Computed values

| Crystal | Symmetry | observed | Functional | Shear modulus [GPa] | Young's modulus [GPa] | Poisson ratio | Density [g/cm³] | Hydrostatic bulk modulus [GPa] | Universal anisotropy index |
|---|---|---|---|---|---|---|---|---|---|
| Y$_2$MgNiO$_6$ | R-3, rhombohedral | - | r2SCAN+U | 74.1 | 193 | 0.30 | 5.60 | 163 | 1.2 |
| YHfSb | P4/nmm, tetragonal | - | r2SCAN+rVV10 | 47.7 | 122 | 0.28 | 8.71 | 93.9 | 0.89 |
| Ni$_5$Ir$_2$Zn | Fmm2, orthorhombic | - | r2SCAN | 83.2 | 223 | 0.34 | 13 | 228 | 0.52 |
| Mg$_4$Pd$_5$Zn | P4/mmm, tetragonal | - | r2SCAN | 39.9 | 107 | 0.34 | 7.53 | 113 | 2.7 |
| AgSbF$_6$ | Fm-3m, cubic | AgSbF6 (KSbF6 type, cubic, Ia-3): density 4.75 g/cm³ (pycnometry) | r2SCAN | 6.0 | 16.9 | 0.41 | 3.54 | 31.1 | 23 |
| RbLiF$_2$ | C2/c, monoclinic | - | r2SCAN | 16.2 | 42.1 | 0.30 | 3.48 | 35.1 | 0.62 |
| YHf$_2$Sn | Cmcm, orthorhombic | - | r2SCAN | 52.6 | 131 | 0.24 | 9.30 | 85.0 | 0.79 |
| TaMnFeCo | F-43m, cubic | - | r2SCAN | 87.7 | 231 | 0.31 | 11.3 | 207 | 0.90 |